r²SCAN gives a C_O-Si_Hf pair in monoclinic HfO2 in #14 (4-coordinate O site, mean O–Hf bond length 2.20 Å, spin-only moments 1 μB (charge +1) and 0 μB (charge 0)) (remark: it has rearranged away from the named sites; one charge is never the lowest (negative U)) a mass-weighted displacement ΔQ between the charge states (+1/0) of 2.73 amu^½ Å and a largest displacement of an atom between the charge states (+1/0) of 0.16 Å.
r²SCAN predicts that the point defect Bi_Ta in LiNbO3-type TaLiO3 (remark: this charge state isn't settled) has a distance from the Bi atom to its nearest neighbour, O (charge +2) of 2.04 Å, a displacement of the Bi atom from the lattice site (charge +2) of 0.15 Å, a distance from the Bi atom to its nearest neighbour, O (charge +1) of 2.04 Å and a displacement of the Bi atom from the lattice site (charge +1) of 0.12 Å.
r2SCAN+rVV10 gives a short-circuited V(111)/wurtzite AlN(0001)/V(111) capacitor (tFE = 8 cation layers, V (bcc) strained to the FE, abrupt interfaces, single domain) (remark: this method missed its lab check; an electrode reconstructed; includes any change in the interface's bonding) a change in the electron barrier on polarization switching (pointing away from the electrode minus toward it) of 0.24 eV and an effective screening length of 0.008 Å.
HISS gives Cr on Al's site in zinc-blende AlAs in F-43m (net spin 3 μB at charge 0 and 4 μB at charge -1) (remark: such barriers missed their lab check, and real ones can be far lower) a classical capture barrier from the configuration-coordinate curves (electron capture at charge 0) of 2.36 eV, a Marcus capture barrier (electron capture at charge 0) of 1.86 eV and a Marcus capture barrier (hole capture at charge -1) of 0.66 eV.
r²SCAN gives the point defect Co_C in Si2CN4 in #41 (remark: this charge state isn't settled) a Bader charge of the Co atom (defect charge +1) of 1.27 e and a Bader charge of the Co atom (defect charge -1) of 0.92 e.
rev-vdW-DF2 predicts that the band of the symmetric C-H stretch of CH3 bonded to Si (one mode per cell) at the reacting site before the step F* + SiMe3* → SiMe3F (earlier: SiMe3F dissociates at its bond to F) on clean Mo(110) surface (1.1 nm² per periodic cell) (remark: such values missed their lab check in r2SCAN+rVV10) has a harmonic wavenumber of 2913 cm-1.
HSE06 ΔSCF gives an Al atom (bonded to 4 O at 1.70 to 1.79 Å; 2.1 Å from the defect's centre; 0.2 Å into the amorphous InGaZnO4 from the interface) at an O vacancy (charge +2; 0.2 Å into the amorphous InGaZnO4 from the interface) in a stack of amorphous Al2O3/amorphous InGaZnO4 heterostructure (remark: atoms' shifts narrowly missed their lab check; one small model of the interface; includes a wider rearrangement of the stack; the frozen core made Al's shifts 12% off in test molecules; the band offset between the layers probably has the wrong sign) a core-level Al 2p binding-energy shift (relative to the mean line inside the amorphous Al2O3 without the defect) of -0.49 eV.
r²SCAN gives a S_O-V_Ga pair in β-Ga2O3 in #12 (CN(Ga site) = 4 O at 1.84 Å on average, CN(O site) = 3 Ga at 1.87 Å on average, total moment 0 μ_B in the +1 charge state and 1 μ_B in the 0 charge state) (remark: one charge is never the lowest (negative U); the same atoms are lower as another defect; it has rearranged away from the named sites; such values missed their lab check) a relaxation energy (charge +1, from the geometry of charge 0) of 2.24 eV, a Huang Rhys factor (charge +1, from the geometry of charge 0) of 33, an effective phonon energy (charge +1, along the +1/0 configuration coordinate) of 66 meV and an effective phonon energy (charge 0, along the +1/0 configuration coordinate) of 39 meV.
r2SCAN ΔSCF predicts that a B_Ga-In_Ga pair in wurtzite GaN in #186 (charge 0, atom: In with 4 N at 2.10 to 2.14 Å, part of the defect) (remark: such values missed their lab check, which had only other elements) has a core-level In 3d binding-energy shift (relative to In on Ga's site at charge 0) of 0.06 eV, an initial-state part of the In 3d shift (relative to In on Ga's site at charge 0) of 0.07 eV and a final-state (screening) part of the In 3d shift (relative to In on Ga's site at charge 0) of -0.01 eV.
LC-ωPBE-D3(BJ)/SMD//B3LYP-D4 with no outer waters and a literature proton hydration energy gives the aqueous half-reaction [NiCl(H2O)5]²⁺ + e⁻ ⇌ [NiCl(H2O)5]⁺ (remark: the same calculation in ωB97M-V/SMD missed its lab check; the method's mean absolute error on like measurements is 0.44 V; spin-contaminated) a standard reduction potential vs SHE of 3.08 V.
PBEsol ΔSCF on r2SCAN geometries predicts that a vacancy of P next to interstitial H in zinc-blende GaP in F-43m (charge 0, atom: P with 4 Ga at 2.37 to 2.41 Å, 3.7 Å from the defect) (remark: such values missed their lab check, which had only other elements; one k-point can split like atoms by about 0.3 eV) has a core-level P 2p binding-energy shift (relative to the perfect crystal) of 0.09 eV.
r2SCAN with a full core hole gives an O atom (of a hydroxyl; neighbours Ga at 1.93 Å (which has 5 O), In at 2.23 Å (6 O); H at 0.987 Å; 0.99 Å from the defect) at interstitial H (charge +1; as a hydroxyl; nearest metals Ga at 2.4 Å, In at 2.6 Å, Ga at 2.7 Å, Ga at 3.1 Å and Ga at 3.2 Å) in a-In–Ga–Zn–O with cation ratio In:Ga:Zn = 3:2:1 (remark: such values missed their lab check; a learned potential made the glass; includes a lasting rearrangement of the glass) a shift of the onset of the O K-edge absorption (relative to the same atom without the defect) of 1.99 eV and a shift of the centroid of the O K-edge absorption (relative to the same atom without the defect) of 0.90 eV.